Simulation summary

- TaHf7C6N2 in #8, neutral point defect V_Hf (site 1 of 7), supercell size: 48 atoms, reference: pure elements: PBEsol formation energy E_f 6.33 eV
- InCuHf2 in #139, (100) facet, 11.0 Å thin film: SOGGA (remark: doubtful: it includes the strain energy of another functional's geometry) specific surface energy 1.93 J/m^2
- AgNb2F12 in #2, ultrathin sheet, 2-layer slab: r2SCAN+D3(BJ) work function φ 8.65 eV
- BaSiSe3 in #12, (001) facet, 5.3 Å thin film: HSE06 average distance from each atom to its closest neighbor 2.446 angstrom, slab thickness between the outermost nuclei 2.785 angstrom, shortest interatomic distance 2.222 angstrom
- RuSr2KO5 in #71, (010) facet, 6.1 Å thin film: r2SCAN (remark: not the ground state) electron affinity χ 3.40 eV
- CuNiC4N4, neutral point defect V_C in a sheet, 20-atom simulation cell: optB88-vdW electron affinity χ 6.08 eV
- NiYbC2 in #38, (010) facet, 4.5 Å thin film: r2SCAN (remark: 4f levels left out; 4f moments left out) largest local magnetic moment (spin contribution) 0.000 μ_B
- Al2PdFe2B2 in #65, (100) facet, 5.8 Å thin film: HSE06 calculated VBM–CBM gap 0.00 eV